Calculated properties

| formula | space group | functional | incompressibility [GPa] |
|---|---|---|---|
| Sr2FeTaO6 | Fm-3m | SevenNet-l3i5 (machine-learned potential) | 155 |
| FrKNaBi | P3̄m1, No. 164 | DFT-r2SCAN | 11 |
| RuPdCo | P3m1, No. 156 | PET-OMat-S (machine-learned potential) | 195 |
| Fe₂CoPd₈ | C2/m, No. 12 | EAM (force field) | 197 |
| ZrTeHI | R3m | rVV10 | 38 |
| Y₂Pd₅Si₂ | P4/mmm, No. 123 | DFT-r2SCAN | 140 |
| ScNi₂Ga | Cmcm, No. 63 | DFT-PBEsol | 139 |
| CsCl-type MgLa | - | HSE12+SOC | 34 |